Simulation summary

Task: estimate the DD-r2SCANH with spin-orbit coupling result for LiInW2O8 (C2/c).
Answer: calculated E_gap 5.49 eV

Q: What does rev-vdW-DF2 give for CaCdGe (P-62m)?
A: The calculated E_gap is 0.00 eV.

Task: estimate the vdW-DF-cx result for I-copper tungsten sulfide.
Answer: total magnetic moment per atom 0.00 Bohr magnetons per atom

Task: estimate the DFT (PBEsol) result for Lu2CoGe6 (C2/m).
Answer: ρ(300 K) for 8 nm × 8 nm wire 57.6 micro-ohm cm

Task: estimate the r2SCAN meta-GGA result for CsBiMo2O8 (Pccm).
Answer: enthalpy of formation -2.06 eV per atom

Task: estimate the HSE06 hybrid DFT result for MgCd7O8 (P-6m2).
Answer: calculated Eg (with SOC) 1.19 eV, theoretical density 6.57 g/cm³ and energy relative to competing phases 40 meV/atom

Q: What does r2SCAN meta-GGA give for Ca4V2O9 (P-3c1)?
A: The total magnetic moment per atom is 0.00 Bohr magnetons per atom.

Task: estimate the isotropic Eliashberg theory in r2SCAN result for V6RhCu (Pm-3).
Answer: superconducting critical temperature Tc (isotropic Migdal–Eliashberg, r2SCAN) 3.1 K

Task: estimate the Boltzmann equation in r2SCAN+rVV10 result for Cs2Mg3Te4 (Ibam).
Answer: fractional contribution of intermode tunnelling to κph at T = 300 K from the phonon Boltzmann equation in r2SCAN 13.11 %, r2SCAN Boltzmann-transport lattice thermal conductivity anisotropy (highest/lowest direction) at 300 K 1.43, lattice thermal conductivity along the least conductive direction at 300 K (dispersion-corrected r2SCAN) 0.637 W/m-K, mean relative phonon linewidth at 300 K (BTE, r2SCAN) 2.09 % and direction-averaged lattice contribution to the thermal conductivity at 300 K from Boltzmann transport theory at the r2SCAN level 0.80 W/m-K

Q: What does phonons alone in r2SCAN, at 300 K give for Y2MgAg3 (P-3m1)?
A: The r2SCAN electron mean free path at 300 K, including any spin-orbit correction is 3.4 nm and the intrinsic (phonon-limited) resistivity ρ at 300 K is 55.89 micro-ohm cm.

Task: estimate the r2SCAN with the gap of HSE06, with independent particles result for Sr2CaTi3O9 (P4/mmm).
Answer: largest principal value of the long-wavelength refractive index n∞ 2.22 and Wemple–DiDomenico oscillator energy 7.3 eV

Q: What does r2SCAN meta-GGA give for quadruple perovskite NdCu3Fe4O12?
A: The theoretical density is 6.36 g/cm³, the energy relative to competing phases is -9 meV/atom and the DOS(EF) is 0.16 per eV per atom.

Q: What does r2SCAN meta-GGA give for ZrNi3Ge2 (Pnma)?
A: The theoretical density is 8.16 g/cm³, the energy relative to competing phases is 131 meV/atom, the E_coh is 5.00 eV per atom and the DOS(EF) is 0.49 per eV per atom.

Q: What does r2SCAN, intrinsic part, bands filled at 300 K give for Ca5Hg3 (I4/mcm)?
A: The collinear spin Hall conductivity from r2SCAN with spins parallel to the spin current is 138 ħ/e S/cm and the spin Hall conductivity (r2SCAN) is 587 ħ/e S/cm.

Q: What does r2SCAN meta-GGA give for Zr3TiN4 (Cmmm)?
A: The theoretical density is 6.84 g/cm³, the energy relative to competing phases is 56 meV/atom, the E_coh is 7.01 eV per atom and the DOS(EF) is 0.36 per eV per atom.

Q: What does r2SCAN meta-GGA give for the (10-11) surface of Fe6Si2B (P-62m)?
A: The work function φ is 4.14 eV.

Q: What does DFT (PBEsol) give for the (001) surface of La4Bi3Te (I4/mmm)?
A: The surface energy is 0.53 J/m^2.

Task: estimate the r2SCAN+rVV10 result for V3Te2 (I4/mmm).
Answer: intermediate principal plasma energy normalized to the largest 0.98, solar-weighted absorptance of a planar surface 48 %, daylight transmittance at a film thickness of 10 nm 22 %, plasmonic quality factor −ε1/ε2 at 633 nm 0.00, R(633 nm) 52 % and 633 nm reflectivity contrast between light polarizations 5 points

Task: estimate the r2SCAN meta-GGA result for Ti4CrBi2 (I4/mcm).
Answer: theoretical density 7.77 g/cm³, energy relative to competing phases -12 meV/atom, E_coh 4.05 eV per atom and DOS(EF) 0.25 per eV per atom

Q: What does r2SCAN+rVV10 give for the MgZnTeS (11-20) surface (P3m1)?
A: The valence band maximum below the vacuum level is 5.60 eV.

Q: What does r2SCAN, from the optical spectrum give for cubic perovskite BaMoO3 (Pm-3m)?
A: The intraband plasma frequency is 3.17 eV.

Q: What does HSE06, of the electrons alone, at long wavelengths give for Ba4Ga2O7 (P21/c)?
A: The optical birefringence is 0.009 and the refr. index is 1.856.

Experiment gives GeSe (Pnma) a density of 5.6 g/cm³.
Q: What does rev-vdW-DF2 give for orthorhombic germanium selenide?
A: The theoretical density is 5.36 g/cm³ and the energy relative to competing phases is 7 meV/atom.

Task: estimate the r2SCAN+rVV10 result for Ho4MgS7 (Cm).
Answer: shear modulus G 43 GPa and Young modulus 110 GPa